Relaxed structures from a DFT study of these cases:
- an O vacancy with added F near the interface of amorphous Hf0.5Zr0.5O2 on amorphous SiO2
- an O vacancy near the interface of amorphous Hf0.5Zr0.5O2 on amorphous SiO2

They can include metastable forms and reference structures, such as a clean host or a free molecule. Learned potentials proposed many of the starting structures, and made any amorphous part.

A periodic cell (FHf20O150Si35Zr20, charge -1), relaxed in r2SCAN:
226
Lattice="11 0 0 0 11 0 0 0 24.4819" pbc="T T T"
O 7.086 3.654 0.118
Hf 8.002 7.344 0.134
Si 8.111 2.39 0.221
Zr 3.295 10.758 0.238
O 0.763 8.655 0.497
O 1.193 3.318 0.575
O 7.134 1.243 0.925
Hf 4.304 7.571 0.875
O 9.362 2.835 1.192
Zr 10.614 4.689 1.153
O 6.21 8.02 1.192
O 1.571 0.267 1.317
Hf 10.809 10.281 1.27
O 9.056 8.743 1.362
O 8.697 5.904 1.545
Zr 7.328 10.12 1.46
O 4.004 0.874 1.882
O 3.435 9.263 1.899
O 9.137 0.162 2.042
Zr 2.264 2.146 2.082
O 0.638 5.943 2.321
O 4.251 3.348 2.481
O 3.428 6.693 2.478
Hf 5.717 1.942 2.717
O 5.89 10.811 2.926
O 7.422 3 3.019
O 0.233 9.101 2.973
O 0.282 1.667 3.052
Hf 9.314 1.932 3.156
Hf 7.883 4.984 3.232
O 9.832 4.182 3.28
Hf 1.682 7.651 3.286
O 7.562 9.112 3.279
O 1.781 3.645 3.437
Zr 9.36 8.244 3.399
Zr 3.749 10.472 3.529
O 5.948 5.461 3.647
Zr 3.925 5.007 3.663
O 2.602 1.05 3.966
O 8.226 0.611 4.387
Zr 0.385 5.04 4.395
O 8.349 6.644 4.364
O 10.947 7.142 4.491
O 2.758 8.791 4.546
O 5.38 1.71 4.652
O 2.205 6.037 4.666
Zr 6.742 10.089 4.867
Hf 1.165 2.031 5.019
O 10.025 2.37 5.24
O 4.74 10.177 5.24
O 9.253 9.091 5.316
O 3.917 3.907 5.387
O 7.637 4.406 5.452
O 6.184 8.163 5.492
O 4.473 6.321 5.643
O 0.329 0.2 5.658
Zr 6.519 6.199 5.726
O 1.292 3.907 5.872
Zr 9.242 0.375 6.114
O 10.185 5.333 6.12
Hf 4.167 8.39 6.197
Zr 9.824 7.345 6.313
Hf 4.489 2.207 6.379
Zr 9.057 3.65 6.633
Hf 2.792 5.188 6.648
O 2.469 1.652 6.652
O 7.329 10.657 6.736
O 8.034 6.758 7.126
O 8.408 1.839 7.222
O 0.521 8.048 7.187
Zr 0.922 10.101 7.191
O 2.862 9.737 7.358
O 3.195 7.036 7.546
O 4.901 0.571 7.58
O 5.944 2.904 7.64
O 9.877 10.3 7.773
O 3.458 3.71 7.994
O 5.123 8.751 7.957
O 0.032 3.038 8.095
O 1.288 5.507 8.086
O 5.819 5.757 8.172
Zr 6.786 0.988 8.29
Zr 1.867 2.258 8.568
O 8.787 4.229 8.581
O 0.98 0.426 8.701
Hf 1.68 7.408 8.872
Hf 7.788 6.039 9.031
Hf 4.042 10.352 9.016
Hf 5.121 4.011 9.322
Zr 10.84 4.636 9.307
O 9.798 6.516 9.281
Hf 4.893 7.368 9.395
O 3.378 1.292 9.584
O 8.457 1.13 9.711
O 3.181 8.522 9.703
O 0.445 8.923 9.675
O 6.067 10.46 9.667
Zr 10.148 10.787 9.768
O 6.924 7.604 9.869
O 3.786 5.796 10.021
O 5.986 2.219 10.117
O 6.879 4.641 10.281
O 1.421 3.55 10.376
Hf 7.992 2.923 10.634
O 1.087 6.261 10.568
O 9.068 9.275 10.716
O 9.858 3.7 10.977
Zr 10.421 7.668 10.986
O 10.929 0.924 11.127
O 4.015 3.647 11.105
Zr 7.053 9.364 11.075
O 5.082 8.31 11.357
O 3.876 10.584 11.351
Hf 4.197 1.669 11.492
Hf 2.6 5.062 11.549
Hf 0.292 2.628 11.98
O 8.956 6.61 11.952
O 7.371 10.912 12.213
Si 4.168 9.298 12.287
O 2.396 1.912 12.459
O 7.875 2.451 12.502
O 0.384 7.871 12.665
O 5.459 1.566 12.981
O 7.256 8.188 13.04
Si 7.029 1.203 13.117
O 1.002 4.348 13.081
O 3.454 5.897 13.129
O 2.938 8.707 13.151
Si 8.384 7.028 13.383
O 5.24 9.739 13.459
O 0.308 1.879 13.833
Si 1.852 1.459 13.965
O 2.036 10.891 14.125
O 7.66 5.853 14.21
Si 0.071 7.611 14.223
Si 6.164 8.65 14.212
O 9.614 4.204 14.358
O 9.457 7.774 14.35
Si 0.217 4.577 14.546
Si 4.293 6.05 14.499
O 5.338 7.31 14.485
Si 2.324 9.377 14.515
O 7.492 0.89 14.625
O 5.031 4.626 14.752
O 0.46 6.159 14.766
O 2.76 2.248 15.019
O 0.96 8.688 15.027
Si 8.374 4.81 15.244
O 7.05 9.341 15.359
O 3.388 9.328 15.732
Si 7.673 10.809 15.797
O 0.623 3.878 15.931
O 7.204 3.86 15.88
O 3.478 6.358 15.886
Si 5.586 3.96 16.136
O 9.216 10.757 16.284
O 9.101 5.622 16.428
Si 3.299 2.091 16.542
O 4.859 2.545 16.471
O 0.304 1.381 16.816
O 6.769 0.288 17.028
O 3.041 0.572 17.002
Si 3.339 10.018 17.202
Si 0.727 2.925 17.261
Si 4.229 6.306 17.336
Si 9.993 0.638 17.432
O 5.108 4.934 17.359
O 2.353 2.96 17.523
O 5.33 7.472 17.586
O 9.017 1.769 18.004
Si 9.013 5.928 18.01
O 4.722 9.974 17.957
O 2.365 9.152 18.16
O 7.729 6.835 18.264
Si 6.155 10.545 18.298
O 10.867 3.308 18.545
O 3.12 6.567 18.488
O 10.303 6.771 18.502
Si 6.478 7.672 18.722
O 6.972 9.216 18.746
O 10.384 10.644 18.664
O 8.84 4.618 18.846
Si 9.181 3.041 19.076
Si 2.619 7.943 19.221
F 7.521 2.839 19.394
O 6.063 0.577 19.51
Si 10.682 7.326 19.962
O 1.241 7.672 19.95
O 5.959 7.186 20.193
Si 9.896 10.288 20.163
O 9.861 8.68 20.326
O 3.675 8.372 20.399
O 8.449 10.899 20.507
O 9.509 2.718 20.708
Si 6.973 0.46 20.823
O 10.415 6.236 21.149
Si 4.741 7.464 21.228
O 10.942 10.924 21.235
O 7.023 1.821 21.644
O 3.96 6.128 21.714
Si 8.331 2.771 21.803
O 6.19 10.409 21.758
O 7.756 4.261 22.11
O 5.339 8.187 22.582
Si 0.403 0.328 22.709
O 0.971 1.859 22.743
Si 10.618 6.602 22.716
O 1.012 7.5 22.684
O 2.563 4.084 22.867
O 5.177 4.146 22.887
Si 3.861 5.087 22.964
Si 6.072 9.559 23.081
O 1.706 10.278 23.052
O 9.384 7.464 23.248
O 8.845 2.2 23.272
Si 6.687 4.553 23.288
Si 1.934 2.809 23.641
Si 1.574 8.666 23.608
O 6.789 6.081 23.725
O 10.744 5.371 23.789
O 7.471 9.321 23.881
O 10.404 10.968 23.904
O 3.15 8.614 23.979
O 3.059 1.825 24.285
O 3.864 5.922 24.345
O 5.226 10.314 24.261

A periodic cell (FHf20O150Si35Zr20, net moment 1 μB), relaxed in r2SCAN:
226
Lattice="11 0 0 0 11 0 0 0 24.4819" pbc="T T T"
O 7.031 3.718 0.095
Hf 8.007 7.363 0.133
Si 7.985 2.395 0.208
Zr 3.26 10.75 0.255
O 0.732 8.681 0.45
O 1.187 3.294 0.559
O 7.015 1.274 0.943
Hf 4.303 7.592 0.927
O 9.301 2.818 1.097
Zr 10.604 4.677 1.152
O 6.222 7.991 1.236
O 1.554 0.261 1.297
Hf 10.771 10.29 1.261
O 9.039 8.747 1.37
O 8.685 5.88 1.5
Zr 7.269 10.107 1.481
O 3.968 0.865 1.891
O 3.357 9.242 1.933
O 9.073 0.177 1.988
Zr 2.23 2.133 2.086
O 0.63 5.936 2.31
O 4.216 3.344 2.494
O 3.424 6.699 2.506
Hf 5.681 1.94 2.721
O 5.846 10.8 2.942
O 0.242 1.628 3.016
O 7.393 3.008 2.995
O 0.226 9.11 2.952
Hf 9.284 1.93 3.118
O 9.817 4.165 3.235
Hf 7.871 4.987 3.204
Hf 1.678 7.662 3.292
O 7.556 9.136 3.298
O 1.713 3.609 3.441
Zr 9.354 8.26 3.41
O 5.943 5.471 3.634
Zr 3.714 10.466 3.55
Zr 3.938 5.015 3.673
O 2.571 1.046 3.966
O 8.344 6.646 4.333
O 8.221 0.62 4.372
Zr 0.374 5.035 4.384
O 10.945 7.147 4.482
O 2.73 8.788 4.578
O 5.38 1.696 4.667
O 2.197 6.024 4.664
Zr 6.714 10.112 4.877
Hf 1.147 2.039 5.019
O 10.017 2.385 5.219
O 9.27 9.095 5.32
O 4.711 10.178 5.258
O 3.903 3.896 5.381
O 7.631 4.412 5.435
O 6.178 8.173 5.486
O 0.322 0.204 5.647
O 4.481 6.31 5.639
Zr 6.532 6.211 5.716
O 1.282 3.91 5.876
Zr 9.243 0.38 6.1
O 10.18 5.335 6.101
Hf 4.166 8.38 6.206
Zr 9.844 7.351 6.313
Hf 4.487 2.207 6.386
O 2.463 1.652 6.648
Zr 9.048 3.657 6.619
Hf 2.786 5.185 6.643
O 7.334 10.665 6.732
O 8.051 6.765 7.118
O 8.426 1.84 7.226
O 0.53 8.053 7.191
Zr 0.927 10.107 7.178
O 2.863 9.72 7.383
O 3.211 7.027 7.55
O 4.914 0.573 7.584
O 5.957 2.909 7.636
O 9.885 10.308 7.768
O 3.467 3.711 7.992
O 5.14 8.751 7.956
O 0.049 3.038 8.111
O 1.288 5.524 8.084
O 5.843 5.767 8.174
Zr 6.801 0.995 8.29
Zr 1.876 2.257 8.567
O 8.812 4.247 8.563
O 0.989 0.426 8.689
Hf 1.708 7.423 8.874
Hf 7.809 6.042 9.025
Hf 4.056 10.346 9.015
Hf 5.147 4.017 9.307
Zr 10.857 4.647 9.305
O 9.812 6.524 9.308
Hf 4.936 7.376 9.402
O 3.382 1.274 9.575
O 8.464 1.129 9.727
O 3.219 8.513 9.724
O 0.468 8.937 9.677
O 6.092 10.462 9.668
Zr 10.171 10.803 9.756
O 6.966 7.617 9.873
O 3.832 5.8 10.028
O 6.001 2.217 10.116
O 6.906 4.637 10.279
O 1.44 3.58 10.383
O 1.129 6.282 10.573
Hf 8 2.913 10.663
O 9.104 9.306 10.742
O 9.858 3.719 10.988
Zr 10.452 7.682 10.985
O 10.949 0.971 11.096
O 4.029 3.631 11.068
Zr 7.09 9.389 11.074
O 5.141 8.313 11.371
O 3.905 10.575 11.354
Hf 4.217 1.659 11.467
Hf 2.66 5.059 11.537
Hf 0.307 2.656 11.969
O 8.973 6.678 11.992
Si 4.195 9.283 12.28
O 7.335 10.913 12.275
O 2.406 1.917 12.415
O 7.868 2.445 12.536
O 0.406 7.865 12.679
O 5.432 1.589 12.997
O 1.069 4.378 13.086
O 3.665 5.751 13.134
O 7.263 8.246 13.095
O 2.954 8.637 13.098
Si 6.994 1.218 13.162
Si 8.42 7.123 13.415
O 5.201 9.727 13.51
O 0.327 1.862 13.812
Si 1.869 1.426 13.901
O 2.085 10.857 14.035
Si 0.082 7.645 14.234
O 9.672 4.205 14.289
O 7.743 5.94 14.267
Si 6.162 8.679 14.264
O 9.481 7.874 14.392
Si 2.354 9.344 14.449
Si 0.265 4.605 14.519
Si 4.407 6.006 14.534
O 5.396 7.297 14.566
O 7.4 0.926 14.7
O 0.415 6.183 14.8
O 2.745 2.211 14.982
O 5.165 4.602 15.046
O 0.991 8.705 15.025
Si 8.404 4.759 15.147
O 7.024 9.391 15.428
O 7.108 3.782 15.456
O 3.419 9.265 15.662
O 3.42 6.228 15.814
O 0.664 3.9 15.913
Si 7.624 10.866 15.877
O 4.866 2.37 16.43
O 9.171 10.936 16.366
Si 3.315 1.99 16.478
Si 5.712 3.762 16.545
O 9.027 5.25 16.55
O 2.95 0.489 16.93
O 0.237 1.471 16.953
Si 3.303 9.945 17.129
O 6.806 0.271 17.2
Si 0.84 2.973 17.224
Si 4.036 6.17 17.336
O 2.435 2.913 17.481
O 4.814 4.779 17.506
Si 9.95 0.696 17.576
O 5.13 7.351 17.57
F 6.738 3.367 17.722
O 4.689 9.904 17.876
Si 8.821 5.698 18.091
O 2.287 9.105 18.056
O 7.444 6.478 18.18
Si 6.12 10.373 18.331
O 9.113 1.857 18.372
O 2.873 6.494 18.408
O 0.123 3.509 18.582
O 10.027 6.657 18.57
O 6.928 8.996 18.637
Si 6.321 7.49 18.659
O 10.307 10.597 18.715
O 8.739 4.424 19.059
Si 2.473 7.903 19.131
Si 9.669 3.132 19.221
O 5.941 0.251 19.653
O 1.074 7.685 19.837
Si 10.542 7.272 19.969
O 5.831 7.092 20.156
Si 9.835 10.23 20.224
O 3.552 8.337 20.28
O 9.744 8.627 20.366
O 8.379 10.815 20.584
Si 6.968 0.543 20.84
O 9.668 2.828 20.829
O 7.157 2.128 20.957
O 10.387 6.185 21.171
Si 4.657 7.549 21.176
O 10.903 10.9 21.247
Si 8.343 2.858 21.771
O 3.898 6.28 21.832
O 7.821 4.338 22.145
O 6.285 0.002 22.194
O 5.348 8.523 22.302
O 1.02 7.49 22.649
Si 0.419 0.331 22.705
O 0.992 1.866 22.703
Si 10.63 6.588 22.728
O 5.194 4.227 22.786
O 2.586 4.109 22.893
Si 3.865 5.14 22.997
O 1.714 10.27 23.025
Si 6.079 9.72 23.12
O 8.525 2.054 23.186
Si 6.68 4.639 23.266
O 9.406 7.46 23.26
Si 1.951 2.808 23.631
Si 1.578 8.655 23.586
O 6.748 6.18 23.654
O 10.764 5.351 23.782
O 10.412 0.025 23.901
O 7.459 9.32 23.879
O 3.155 8.587 23.971
O 3.068 1.803 24.253
O 3.919 5.91 24.414
O 5.22 10.214 24.428

A periodic cell (FHf20O150Si35Zr20, net moment 1 μB), relaxed in r2SCAN:
226
Lattice="11 0 0 0 11 0 0 0 24.4819" pbc="T T T"
Si 7.951 2.348 0.221
O 6.974 3.656 0.183
Hf 7.954 7.334 0.161
Zr 3.205 10.8 0.228
O 0.609 8.694 0.445
O 1.12 3.307 0.608
Hf 4.234 7.651 0.892
O 6.992 1.224 0.965
O 9.28 2.772 1.079
Zr 10.554 4.71 1.149
O 1.507 0.275 1.29
O 6.164 8.013 1.252
Hf 10.729 10.306 1.298
O 8.977 8.703 1.421
O 8.652 5.837 1.482
Zr 7.234 10.085 1.524
O 3.926 0.888 1.873
O 3.299 9.259 1.93
O 9.036 0.152 2.049
Zr 2.183 2.144 2.107
O 0.593 5.948 2.32
O 4.188 3.363 2.5
O 3.409 6.731 2.499
Hf 5.649 1.951 2.721
O 0.216 1.609 3.041
O 7.37 3 2.999
O 0.206 9.118 2.974
O 5.795 10.812 2.955
Hf 9.264 1.933 3.135
O 9.796 4.162 3.229
Hf 7.845 4.976 3.207
Hf 1.66 7.669 3.305
O 7.528 9.174 3.367
O 1.673 3.606 3.461
Zr 9.332 8.294 3.475
Zr 3.68 10.474 3.547
O 5.927 5.494 3.619
Zr 3.932 5.049 3.662
O 2.552 1.06 3.973
O 8.312 6.658 4.312
O 8.207 0.648 4.414
Zr 0.351 5.04 4.394
O 10.927 7.153 4.516
O 2.724 8.796 4.582
O 5.388 1.717 4.678
O 2.184 6.034 4.658
Zr 6.67 10.184 4.913
Hf 1.139 2.06 5.049
O 10.009 2.422 5.239
O 4.666 10.225 5.274
O 3.909 3.927 5.375
O 7.604 4.432 5.425
O 9.285 9.1 5.39
O 6.163 8.229 5.514
O 4.478 6.35 5.628
O 0.318 0.234 5.697
Zr 6.533 6.263 5.696
O 1.287 3.937 5.888
Zr 9.239 0.4 6.137
O 10.165 5.339 6.119
Hf 4.157 8.424 6.22
Hf 4.5 2.252 6.399
Zr 9.868 7.358 6.379
Zr 9.007 3.687 6.629
Hf 2.798 5.217 6.635
O 2.475 1.691 6.663
O 7.322 10.705 6.766
O 8.036 6.774 7.114
O 0.567 8.094 7.195
Zr 0.92 10.15 7.242
O 8.435 1.868 7.259
O 2.859 9.765 7.403
O 4.914 0.625 7.606
O 3.248 7.053 7.569
O 5.972 2.955 7.655
O 9.882 10.362 7.82
O 3.487 3.755 7.997
O 5.137 8.818 7.969
O 0.065 3.067 8.128
O 1.304 5.558 8.059
O 5.851 5.807 8.207
Zr 6.799 1.048 8.32
Zr 1.901 2.306 8.583
O 8.815 4.284 8.586
O 1.002 0.481 8.749
Hf 1.728 7.456 8.869
Hf 7.822 6.092 9.047
Hf 4.056 10.397 9.039
O 9.853 6.603 9.184
Hf 5.15 4.075 9.338
Zr 10.872 4.688 9.284
Hf 4.937 7.425 9.395
O 3.404 1.339 9.613
O 3.217 8.563 9.729
O 0.487 8.982 9.669
O 6.094 10.527 9.691
O 8.476 1.184 9.76
O 6.972 7.688 9.844
Zr 10.176 10.869 9.807
O 3.831 5.851 10.039
O 6.013 2.277 10.145
O 6.914 4.691 10.303
O 1.464 3.619 10.383
O 1.12 6.304 10.534
Hf 8.02 2.975 10.684
O 9.118 9.338 10.744
Zr 10.456 7.714 10.933
O 9.886 3.768 10.991
O 4.048 3.704 11.13
Zr 7.095 9.428 11.068
O 10.948 0.996 11.188
O 5.137 8.361 11.349
O 3.934 10.635 11.386
Hf 4.253 1.721 11.503
Hf 2.659 5.14 11.563
O 8.944 6.606 11.795
Hf 0.344 2.72 11.967
Si 4.212 9.323 12.29
O 7.411 10.912 12.313
O 2.446 1.975 12.472
O 7.919 2.468 12.55
O 0.416 7.769 12.637
O 5.498 1.599 13.01
O 7.263 8.151 12.972
O 1.048 4.46 13.054
O 2.942 8.703 13.074
Si 7.062 1.229 13.178
O 3.542 5.941 13.171
Si 8.381 6.97 13.243
O 5.262 9.72 13.502
O 1.719 10.814 13.802
Si 1.844 1.397 13.9
O 0.376 2.047 13.872
O 7.713 5.739 14.038
Si 0.054 7.565 14.187
O 9.439 7.689 14.244
Si 6.26 8.664 14.2
Si 2.195 9.399 14.354
Si 0.331 4.6 14.549
Si 4.404 6.066 14.531
O 9.728 4.214 14.555
O 5.465 7.322 14.575
O 7.477 0.96 14.722
O 5.123 4.616 14.729
O 0.481 6.175 14.849
O 0.897 8.68 14.977
O 2.863 1.78 15.066
Si 8.403 4.874 15.231
O 7.25 9.374 15.261
O 3.255 9.518 15.55
Si 7.845 10.821 15.789
O 0.958 3.904 15.856
O 7.298 3.867 15.883
O 3.618 6.337 15.948
Si 5.669 3.846 16.056
O 5.109 2.333 16.232
O 9.425 10.957 16.193
O 8.876 5.892 16.412
Si 3.586 1.852 16.505
O 0.389 1.585 17.041
Si 3.542 9.87 17.085
O 7.121 0.043 17.21
Si 1.13 3.04 17.201
O 3.442 0.459 17.29
O 5.023 4.614 17.341
O 2.728 2.882 17.404
Si 4.309 6.072 17.403
O 5.065 9.492 17.368
Si 10.071 0.741 17.477
O 5.575 7.009 17.764
Si 9.146 5.846 17.996
O 9.023 1.803 18.101
O 2.613 9.025 18.09
Si 6.304 10.076 18.187
O 9.516 4.315 18.373
O 3.199 6.423 18.531
O 10.332 6.818 18.463
O 0.749 3.798 18.612
O 7.143 8.793 18.733
O 10.357 10.69 18.678
O 7.845 6.241 18.846
F 7.179 3.381 18.873
Si 8.722 3.072 19.011
Si 6.626 7.266 18.952
Si 2.722 7.841 19.194
O 5.864 10.989 19.442
Si 10.738 7.347 19.94
O 1.301 7.672 19.88
Si 9.824 10.302 20.162
O 9.924 8.701 20.315
O 6.007 7.03 20.43
O 3.764 8.313 20.363
O 8.307 10.803 20.431
O 9.072 2.86 20.584
Si 6.795 0.297 20.717
O 6.756 1.858 21.094
O 10.419 6.244 21.102
O 10.749 0.042 21.262
Si 4.721 7.421 21.326
Si 7.941 2.742 21.745
O 3.86 6.139 21.795
O 6.126 10.557 21.964
O 7.421 4.218 22.12
O 0.923 7.55 22.647
O 5.269 8.227 22.646
Si 0.27 0.381 22.739
Si 10.562 6.601 22.691
O 0.818 1.919 22.754
O 2.395 4.136 22.896
O 1.57 10.324 23.016
O 4.972 4.143 23.072
Si 3.686 5.126 23.059
O 8.382 2.03 23.152
O 9.272 7.4 23.2
Si 6.016 9.569 23.191
Si 6.489 4.568 23.403
Si 1.462 8.719 23.588
Si 1.821 2.826 23.652
O 10.716 5.376 23.763
O 6.647 6.097 23.796
O 10.286 0.043 23.946
O 7.434 9.313 23.926
O 3.037 8.688 23.976
O 2.974 1.824 24.212
O 3.675 6.004 24.404
O 5.168 10.227 24.421

A periodic cell (FHf20O150Si35Zr20, net moment 1 μB), relaxed in r2SCAN:
226
Lattice="11 0 0 0 11 0 0 0 24.4819" pbc="T T T"
O 6.999 3.7 0.039
Hf 8.008 7.359 0.125
Si 7.958 2.384 0.171
Zr 3.262 10.754 0.24
O 1.163 3.265 0.55
O 0.712 8.695 0.473
O 6.997 1.27 0.928
Hf 4.295 7.592 0.92
O 9.271 2.808 1.067
Zr 10.586 4.66 1.143
O 6.218 7.982 1.221
O 1.567 0.249 1.294
Hf 10.767 10.311 1.302
O 9.028 8.736 1.383
O 8.674 5.865 1.493
Zr 7.257 10.099 1.481
O 3.961 0.871 1.883
O 3.37 9.241 1.929
O 9.039 0.167 1.995
Zr 2.209 2.115 2.085
O 0.623 5.912 2.305
O 4.199 3.349 2.505
O 3.42 6.695 2.5
Hf 5.666 1.94 2.717
O 5.838 10.8 2.942
O 0.21 1.56 2.995
O 7.375 3.01 2.985
O 0.218 9.106 2.973
Hf 9.264 1.921 3.112
O 9.806 4.144 3.224
Hf 7.871 4.982 3.203
Hf 1.668 7.645 3.296
O 7.544 9.131 3.311
O 1.651 3.558 3.444
Zr 9.344 8.258 3.423
Zr 3.711 10.457 3.545
O 5.949 5.484 3.634
Zr 3.961 5.028 3.677
O 2.557 1.03 3.961
O 8.345 6.637 4.34
O 8.218 0.619 4.384
Zr 0.369 5.01 4.382
O 10.943 7.128 4.483
O 2.739 8.768 4.569
O 5.378 1.69 4.667
O 2.198 6.002 4.655
Zr 6.706 10.118 4.884
Hf 1.147 2.022 5.03
O 10.021 2.383 5.218
O 9.275 9.084 5.34
O 4.704 10.175 5.259
O 3.906 3.885 5.374
O 7.627 4.403 5.441
O 6.18 8.173 5.497
O 4.487 6.302 5.639
O 0.327 0.193 5.677
Zr 6.543 6.212 5.729
O 1.29 3.897 5.878
Zr 9.249 0.368 6.109
O 10.181 5.317 6.101
Hf 4.168 8.377 6.208
Zr 9.858 7.335 6.324
Hf 4.496 2.204 6.393
Zr 9.043 3.65 6.625
Hf 2.793 5.173 6.639
O 2.471 1.647 6.657
O 7.338 10.66 6.74
O 8.061 6.754 7.127
O 8.437 1.832 7.234
O 0.541 8.056 7.19
Zr 0.927 10.11 7.222
O 2.867 9.719 7.389
O 4.926 0.567 7.589
O 5.971 2.9 7.647
O 3.225 7.017 7.553
O 9.889 10.33 7.802
O 3.486 3.707 7.994
O 5.143 8.749 7.96
O 0.074 3.024 8.128
O 1.298 5.514 8.066
O 5.866 5.761 8.182
Zr 6.812 0.991 8.3
Zr 1.903 2.256 8.586
O 8.831 4.237 8.58
O 1.011 0.427 8.743
Hf 1.717 7.411 8.867
Hf 7.829 6.037 9.044
Hf 4.067 10.341 9.021
Hf 5.166 4.022 9.318
Zr 10.885 4.637 9.31
O 9.845 6.53 9.255
Hf 4.937 7.377 9.41
O 3.417 1.274 9.589
O 8.486 1.136 9.738
O 3.223 8.512 9.726
O 0.48 8.934 9.674
O 6.103 10.454 9.677
Zr 10.185 10.818 9.793
O 6.959 7.613 9.872
O 3.859 5.79 10.023
O 6.028 2.215 10.133
O 6.927 4.63 10.291
O 1.465 3.566 10.398
O 1.144 6.258 10.546
Hf 8.04 2.913 10.678
O 9.117 9.304 10.751
O 9.895 3.726 11.012
Zr 10.448 7.665 10.951
O 4.063 3.64 11.094
Zr 7.091 9.361 11.076
O 10.938 0.973 11.173
O 5.125 8.318 11.4
O 3.937 10.586 11.394
Hf 4.28 1.662 11.469
Hf 2.695 5.073 11.565
O 8.92 6.638 11.867
Hf 0.35 2.666 12.004
Si 4.202 9.297 12.333
O 7.336 10.874 12.28
O 2.461 1.912 12.413
O 7.936 2.391 12.542
O 0.416 7.716 12.641
O 5.484 1.604 13.021
O 1.203 4.388 13.108
O 7.252 8.16 13.079
O 2.923 8.708 13.146
Si 7.036 1.185 13.171
O 3.657 5.819 13.152
Si 8.385 6.987 13.328
O 5.22 9.706 13.57
Si 1.985 1.5 13.934
O 0.44 1.93 13.878
O 7.74 5.747 14.123
Si 0.08 7.579 14.2
O 2.184 10.943 14.174
O 9.852 4.255 14.257
O 9.468 7.67 14.327
Si 6.197 8.633 14.274
Si 2.274 9.387 14.489
Si 0.425 4.621 14.557
Si 4.394 6.014 14.574
O 5.388 7.306 14.636
O 7.419 0.84 14.702
O 2.924 2.327 14.95
O 5.234 4.681 14.947
O 0.582 6.2 14.86
O 0.827 8.814 14.904
Si 8.531 4.699 15.086
O 7.495 3.491 15.406
O 7.109 9.309 15.421
O 3.394 6.235 15.845
O 3.186 9.182 15.804
Si 7.664 10.79 15.879
Si 6.008 3.764 16.009
O 0.747 3.876 15.962
Si 3.534 2.103 16.43
O 5.095 2.503 16.407
O 9.214 10.878 16.356
O 9.012 5.431 16.454
O 3.373 0.573 16.834
O 0.349 1.374 16.956
O 6.804 0.165 17.191
Si 0.942 2.887 17.232
Si 3.318 10.028 17.17
F 6.361 4.507 17.359
Si 3.832 6.303 17.406
O 2.544 2.86 17.471
Si 10.02 0.626 17.552
O 5.273 7.012 17.607
O 4.726 9.631 17.788
O 4.049 4.797 18.039
Si 8.934 5.713 18.045
O 2.705 7.076 18.234
O 9.161 1.805 18.291
O 2.241 9.639 18.314
Si 6.093 10.254 18.305
O 7.659 6.534 18.491
O 0.224 3.38 18.608
O 10.217 6.573 18.551
O 6.913 8.917 18.679
O 10.321 10.549 18.725
O 8.806 4.33 18.848
Si 6.364 7.388 18.752
Si 9.72 3.064 19.16
Si 2.385 8.3 19.231
O 5.849 0.181 19.593
O 1.001 7.971 19.927
Si 10.543 7.304 19.959
O 5.735 7.079 20.21
Si 9.766 10.183 20.208
O 9.592 8.577 20.308
O 3.518 8.485 20.389
O 8.311 10.809 20.493
Si 6.889 0.501 20.774
O 9.607 2.796 20.768
O 7.087 2.088 20.897
O 10.438 6.203 21.155
Si 4.583 7.58 21.226
O 10.798 10.832 21.285
Si 8.279 2.821 21.71
O 3.784 6.314 21.837
O 7.762 4.306 22.073
O 6.242 10.954 22.142
O 5.328 8.481 22.375
Si 0.368 0.31 22.713
O 0.953 1.845 22.683
O 5.154 4.268 22.74
Si 10.634 6.58 22.728
O 1.028 7.468 22.692
O 2.547 4.101 22.89
Si 3.813 5.152 22.985
O 1.673 10.261 23.02
O 8.476 2.034 23.136
Si 6.074 9.709 23.128
Si 6.652 4.636 23.22
O 9.408 7.456 23.248
Si 1.918 2.787 23.612
O 6.769 6.168 23.631
Si 1.555 8.66 23.609
O 10.74 5.33 23.77
O 10.392 0.04 23.942
O 7.463 9.325 23.874
O 3.137 8.606 23.981
O 3.051 1.787 24.215
O 3.897 5.912 24.406
O 5.229 10.228 24.434
